Compound; Space group; Case; Method; Result
AgClH2O; Pmma; -2% biaxial strain in the (001) plane; PBEsol; "median ħω of optical transitions 8.230 eV; strain energy Es 1.300 meV/atom; mean biaxial stress (tension positive) -0.672 GPa"
Al2NP; Amm2; -; mTASK; median ħω of optical transitions 6.574 eV
C2KO6Tl; R-3; -; mBJ; median ħω of optical transitions 11.76 eV
Ga2Mg2O5; P6_3/mmc; on the lattice of Mg2In2O5; r²SCAN; median ħω of optical transitions 7.628 eV
ordered Ga0.75Al0.25Se0.75S0.25; P3m1; at 3 GPa; r2SCAN+D3(BJ); median ħω of optical transitions 5.540 eV
CsSeTl; P4/nmm; -; AM05; median ħω of optical transitions 3.597 eV
Ruddlesden–Popper Cd2F7K3; -; -; PBEsol; median ħω of optical transitions 12.81 eV
BeCaO2; I-42d; +1.5% biaxial strain in the (001) plane, other dimensions held; PBEsol; "median ħω of optical transitions 8.976 eV; strain energy Es 5.081 meV/atom; mean biaxial stress (tension positive) 5.648 GPa"
chalcopyrite CdGeP2; I-42d; +0.8% biaxial strain in the (110) plane; r²SCAN; "median ħω of optical transitions 4.014 eV; strain energy Es 1.215 meV/atom; mean biaxial stress (tension positive) 1.143 GPa"
BaCuInS3; Cmcm; -; WC; median ħω of optical transitions 4.312 eV
Fr2H4Ni; I4/mmm; at 3 GPa; PBEsol; median ħω of optical transitions 6.507 eV
La2LuAlO6; I4/m; -; SCAN+rVV10; median ħω of optical transitions 8.879 eV